Simulation summary

| compound | space group | case | method | remark | result |
|---|---|---|---|---|---|
| CH3C(CH2)CH2 adsorbed on Mo(111) | - | - | r²SCAN+rVV10//rev-vdW-DF2 | the same calculation in rev-vdW-DF2 missed its lab check | formation energy (against CH4(g) and H2(g)) 2.28 eV |
| O vacancy holding two H in amorphous Ga-Zn oxide (Ga:Zn = 1:5) | - | mean over sites | r2SCAN | a learned potential made the glass; not checked against measurements | lowest single-hop barrier (charge 0, H moves among the metals) 0.65 eV; lowest single-hop barrier (charge 0, from two H on metals to one H on metal and a hydroxyl) 1.86 eV; lowest single-hop barrier (charge 0, from two H on metals to H2) 1.75 eV |
| exchange reaction TiI4(g) + Si2H6(g) → TiHI3(g) + SiH3SiH2I(g) | - | - | ωB97X-D3(BJ) | - | reaction entropy at 298 K and 1 bar 40.7 J/(mol K); zero-point contribution to the reaction enthalpy -2.2 kJ/mol |
| Al solute atom at the Σ3 (112) symmetric tilt grain boundary about [1-10] in fcc Ir | - | one solute atom per 0.72 nm² | r2SCAN | this method missed its lab check | segregation energy from a substitutional site in bulk Ir (negative if bound) (most stable site) -0.08 eV |
| isolated neutral Co–Te atom pair | - | lowest electronic state found, classical scattering by the repulsive part of the potential, by centre-of-mass energy | scalar-relativistic r²SCAN | not checked against measurements | momentum-transfer cross section (at 100 eV) 4.36 Å²; momentum-transfer cross section (at 300 eV) 2.79 Å²; momentum-transfer cross section (at 1000 eV) 1.51 Å²; momentum-transfer cross section (at 3000 eV) 0.800 Å² |
| an isolated pair of neutral Sc and Ir atoms | - | lowest electronic state found, relative to the separate atoms | scalar-relativistic CCSD(T) | not checked against measurements; lacks spin-orbit coupling, which matters here | interaction energy (1.6 Å apart) 0.500 eV; interaction energy (1.8 Å apart) -3.875 eV |
| reaction of Al(C2H5)3 with SiH4 to form Al(C2H5)2(SiH3) and C2H6 in the gas phase | - | - | ωB97X-D3(BJ) | - | activation entropy at 298 K and 1 bar (from separated reactants, singlet path) -137.1 J/(mol K); zero-point contribution to the activation enthalpy (from separated reactants, singlet path) 4.0 kJ/mol |
| amorphous InGaZnO4 of low density (5.24 g/cm³) | - | H atom (neighbours Ga at 1.63 Å (which has 3 O), Zn at 1.84 Å (4 O); nearest O at 2.48 and 2.50 Å) at an O vacancy holding one H (charge -1; as H on metal; the missing O was bonded to 1 In, 1 Ga and 1 Zn; nearest metals In at 1.5 Å, Ga at 1.7 Å, Zn at 1.9 Å, Zn at 3.4 Å and Zn at 3.4 Å) | r2SCAN | such values missed their lab check, which had only other elements; a learned potential made the glass; metals trap two of the electrons, and in HSE06 such forms are almost never as stable as charge +1 | quadrupole coupling C_Q of ²H 0.047 MHz; field-gradient asymmetry η 0.52 |
| 4-layer stack of BN in Ab Bc Ca Ab stacking | - | sites lettered from the bottom, anions in capitals | rev-vdW-DF2 with spin-orbit coupling | not checked against measurements | valence band maximum relative to the vacuum above (at K) -5.622 eV; share of the valence band maximum on layer 1 from the bottom 100 %; share of the valence band maximum on layer 2 from the bottom 0.00 %; share of the valence band maximum on layer 3 from the bottom 0.00 %; share of the valence band maximum on layer 4 from the bottom 0.00 %; conduction band minimum relative to the vacuum above (at M) -1.593 eV |
| isolated neutral Si–K atom pair | - | lowest electronic state found, relative to the separate atoms | scalar-relativistic ωB97M-V | not checked against measurements | interaction energy (0.45 Å apart) 884.9 eV; interaction energy (0.5 Å apart) 658.0 eV; interaction energy (0.6 Å apart) 392.4 eV; interaction energy (0.7 Å apart) 254.7 eV; interaction energy (0.8 Å apart) 175.5 eV; interaction energy (0.9 Å apart) 122.4 eV |
| Co(CH2CHCH2)(CO)3/Co(0001) | - | - | detailed balance with unit sticking on r²SCAN+rVV10//rev-vdW-DF2 | the same calculation in rev-vdW-DF2 missed its lab check on binding energies; its magnetic state may differ from rev-vdW-DF2's | log10 of the desorption rate constant in s⁻¹ (200 °C) -10.9; log10 of the desorption rate constant in s⁻¹ (300 °C) -5.7; log10 of the desorption rate constant in s⁻¹ (400 °C) -2.1 |
| first transition state in the aqueous oxidation of the Si-As bond of Si(OH)3-AsH2 (a cluster model of arsenic-doped silicon) by H2O2 | - | 3 further explicit waters, etchant at 1 mol/L, multistep oxidation; at this point: Si-O forms and H transfer | B3LYP-D4/C-PCM | - | Si-As distance (bond to the leaving group) 2.404 Å; magnitude of the imaginary frequency 527 cm-1; Si-O distance (forming bond) 1.973 Å; angle between the forming bond and the bond to the leaving group 82 degrees |
| tantalum carbide | #225 | Li dissolved, rich limits set by the pure elements or spontaneous vacancies, ignoring other compounds | PBEsol on r²SCAN geometries | the same calculation in r2SCAN missed its lab check; may not be converged with the cell's size; this route is in doubt | equilibrium activation energy of diffusion by Ta vacancies, from its most stable site (Ta-rich) 8.33 eV; equilibrium activation energy of diffusion by Ta vacancies, from its most stable site (C-rich) 7.91 eV |
| HfZrO4 | P21 | Na on Hf's site, an ordered alloy | G0W0@r²SCAN + r²SCAN relaxation energies | the host's gap may be too narrow; the carriers probably lie mostly on the host's atoms; a doubtful quasiparticle; not converged with the cell's size; not checked against measurements | transition level above valence band (0/-1) 0.56 eV |
| gas-phase dissociative ionization e⁻ + SiMe2(iPr) → SiMe2⁺ + iPr + 2 e⁻ | - | - | B2GP-PLYP-D3(BJ)//ωB97X-D3(BJ) | not checked against measurements | thermochemical threshold energy at 0 K 10.01 eV |
| polar orthorhombic (Pca21) ZrO2 with Ga on 3.12% of the cation sites, Sc on 3.12% of the cation sites and compensating vacancies on 1.56% of the O sites | - | stress-free, one quasi-random Zr30GaScO63 cell, single domain, axis 1 the long one and 3 along the polarization as counted from fluorite | r²SCAN+rVV10 | not checked against measurements | piezoelectric constant d33 -2.0 pm/V; piezoelectric constant d31 -2.1 pm/V; piezoelectric constant d32 -3.3 pm/V; piezoelectric constant d15 -2.8 pm/V; piezoelectric constant d24 10.3 pm/V; piezoelectric constant d33,f of a clamped film (along c) -3.69 pm/V |
| NH2/NH-terminated β-Si3N4(0001) with 6.0 NH2 nm⁻² and 6.0 NH nm⁻² | - | C atom (in C6H16HfN2; bonded to 2 H, N and C; one of 2 alike) of the adsorbed product of the step N-H* + N-Hf(NEtMe)3* → (N)2Hf(NEtMe)2* + HNEtMe (earlier: Hf(NEtMe)4 binds at N-H and loses NEtMe as HNEtMe), coverage 0.67 per nm² | r²SCAN+rVV10 | the product may have lower forms | shortest bond length C-H 1.09 Å; longest bond length C-H 1.10 Å; bond length C-N 1.45 Å; bond length C-C 1.53 Å; height above the adsorbate-free surface's top heavy atom 2.2 Å |
| amorphous In-Ga-Zn oxide (In:Ga:Zn = 5:1:6) | - | O atom (bonded to 4 Zn at 1.91 to 2.11 Å), defect-free, quenched sample 4 | r²SCAN with semicore states | such values missed their lab check; a learned potential made the glass | quadrupole coupling C_Q of ¹⁷O -1.98 MHz |
| Si(001)-2×1 with all other surface sites capped by H | - | gain peak (mostly the antisymmetric Ge-H stretch of GeH3 bonded to Ge) in the infrared difference spectrum (after less before, reacting groups only, field normal to the surface, 20 cm-1 line width) of the step Ge2H6(g) → GeH3* + GeH3* (at neighbouring atoms of two dimers in one row (bare Ge and bare Ge)), 2.4 nm² cell | r²SCAN+rVV10 | the product may have lower forms | harmonic wavenumber 2148 cm-1 |
| silicon carbide | #186 | H_i at the C-terminated core of the 30° Shockley partial of a basal-plane dislocation, 4H polytype, Burgers vector 1/3⟨1-100⟩, line along ⟨11-20⟩, glide plane (0001), core structure: glide set, with its core atoms paired along the line, one defect per 12.3 Å of line | r2SCAN | not checked against measurements | transition level above the bulk valence band (0/-1, at the core) 1.32 eV; transition level above the bulk valence band (+1/-1, in the bulk) 1.35 eV |
| Ru(CO)2 adsorbed on CsCl-type RuSi(110) with Ru/Si termination | - | - | r²SCAN+rVV10//rev-vdW-DF2 | the same calculation in rev-vdW-DF2 missed its lab check | formation energy (against Ru(s), CH4(g), H2O(g) and H2(g)) 3.47 eV |
| amorphous gallium-zinc oxide (1:2 Ga:Zn) | - | Zn atom (bonded to 4 O; 3.74 Å from the defect) at an O vacancy holding one H (charge -1; as H on metal; the missing O was bonded to 1 Ga and 3 Zn; nearest metals Zn at 1.5 Å, Zn at 1.6 Å, Zn at 1.8 Å, Zn at 2.0 Å and Zn at 3.3 Å) | LAK on r²SCAN geometries | such values missed their lab check; a learned potential made the glass; metals trap two of the electrons, and in HSE06 such forms are almost never as stable as charge +1 | quadrupole coupling C_Q of ⁶⁷Zn -21.1 MHz |
| cyclo[CH(SiCl)CHCHCHCH]* → cyclo[CH(Si)CHCHCHCH]* + Cl* on the Si-terminated (111) surface of NiSi2 | - | - | harmonic transition-state theory on RPBE//rev-vdW-DF2 | - | log10 of the forward rate constant in s⁻¹ (200 °C) 6.7; log10 of the forward rate constant in s⁻¹ (300 °C) 7.7; log10 of the forward rate constant in s⁻¹ (400 °C) 8.5; log10 of the backward rate constant in s⁻¹ (300 °C, per site at unit coverages) 6.7 |
| an N dangling bond (backed by two Si) near the interface of Si3N4 on the polar faces of GaN | - | 2.7 Å into the amorphous Si3N4 from interface 1, the Ga face, (0001), of GaN against Si3N4, total charge 0, reaction: N• + H2 → N-H + H | HSE06 | one path at one site in one model; the bonds that change differ from those named; the released atom ends up bonded, not free; not checked against measurements | forward barrier 0.43 eV; reverse barrier 2.04 eV; reaction energy (final less initial state) -1.61 eV |